DFT results

r²SCAN ΔSCF on r²SCAN+rVV10 geometries gives a surface N atom (bonded to 3 H and Si; donating an H bond to F, donating 2 H bonds to N; 0.9 Å below the adsorbate-free surface's top heavy atom) beside reacted MoF6 (split into F5Mo (on N) and F (on Si)) on a-Si3N4 with 4.3 NH2 sites and 4.3 NH sites per nm² of surface (at a coverage of 0.86/nm²) (remark: its lab check passed, but had no case like this; one small patch, and a learned potential made the glass; the surface is metastable, as it has a lower form; other products may be lower) an E_B(N 1s) (adsorbate-free surface E_vac = 0, calibrated to one experimental line) of 404.38 eV, a N 1s relative binding energy (substrate line set to zero) of 3.36 eV, a N 1s BE shift from the substrate line (initial-state part only) of 2.41 eV and a final-state term of ΔE_B(N 1s) relative to the substrate peak of 0.95 eV.